Q: What does DFT (r2SCAN) give for TiTa2Ru (space group No. 216) (at 9 GPa) (remark: without LO-TO splitting)?
A: The highest optical phonon frequency at Γ is 271 1/cm.

Q: What does DFT (PBEsol) give for EuAgBi (space group P63mc)?
A: The spin polarisation in the vicinity of the Fermi level is 97.86 % and the largest single-site spin moment (m_max) is 6.873 Bohr magnetons.

Q: What does DFT (r2SCAN) give for Ir2PtRhAl2 (space group P4mm)?
A: The cell volume per atom is 13.9 Å3/atom.

Task: estimate the MACE-MPA-0 (machine-learned potential) result for Ga5N3As2 (space group No. 160) (at 7.5 GPa) (remark: doubtful: it relaxed to a cell whose proportions differ from the given one's by over 8%).
Answer: cell volume per atom 14.5 Å3/atom

Task: estimate the mBEEF result for MoAu2Cu (space group No. 123).
Answer: heat of formation 0.07 eV atom⁻¹

Task: estimate the hybrid DFT (HSE06) result for TlVF6 (space group No. 166).
Answer: calculated Eg^dir 3.682 eV

Task: estimate the DFT (r2SCAN) result for CoGaSn (space group No. 216).
Answer: heat of formation -0.01 eV atom⁻¹

Task: estimate the r²SCAN+rVV10 result for La3Y2LuSb3Bi3 (space group No. 8).
Answer: heat of formation -1.31 eV atom⁻¹

Task: estimate the r²SCAN+SOC result for BiMoN3 (space group Cmcm).
Answer: electron effective mass 0.37 mₑ

Q: What does HSE12 give for PdAgZnIn (space group F-43m)?
A: The bulk modulus B is 113 GPa.

Q: What does BEEF-vdW give for ScAuO2 (space group R-3m)?
A: The heat of formation is -2.28 eV atom⁻¹.

Q: What does PET-OMAD-S+D3(BJ) (machine-learned potential) give for MgTiRhIn (space group No. 216)?
A: The Hill shear modulus is 40.45 GPa, the Hill-averaged Young's modulus is 110.6 GPa, the second-order elastic constant C11 is 161.5 GPa, the second-order elastic constant C12 is 127.2 GPa, the second-order elastic constant C44 is 70.95 GPa and the Poisson's ratio (Voigt–Reuss–Hill average) is 0.367.